## MgTi<sub>2</sub>O<sub>2</sub>(PO<sub>4</sub>)<sub>2</sub> in P2<sub>1</sub>/c, monoclinic
DFT (r2SCAN) results
elastic constant (C46): 4.6 GPa

## C<sub>5</sub>H<sub>4</sub>O<sub>2</sub>N<sub>2</sub> in P2<sub>1</sub>, monoclinic
r2SCAN+rVV10 results
elastic constant (C44): 23.8 GPa
elastic constant (C55): 9.4 GPa
elastic constant (C66): 9.5 GPa
elastic constant (C15): -0.4 GPa
elastic constant (C25): -8.3 GPa
elastic constant (C35): -5.3 GPa

## Fe<sub>2</sub>O(SO<sub>4</sub>)<sub>2</sub> in C2/m, monoclinic
r2SCAN+U results
elastic constant (C44): 38.4 GPa
elastic constant (C55): 31.3 GPa
elastic constant (C66): 38.2 GPa
elastic constant (C15): -14.9 GPa
elastic constant (C25): -10.4 GPa
elastic constant (C35): -10.6 GPa

## CuMnAsO<sub>6</sub> in P-31c, trigonal
r2SCAN+U results
elastic constant (C11): 356 GPa
elastic constant (C12): 139 GPa
elastic constant (C13): 94.7 GPa
elastic constant (C33): 252 GPa
elastic constant (C44): 74.5 GPa
elastic constant (C15): -22.4 GPa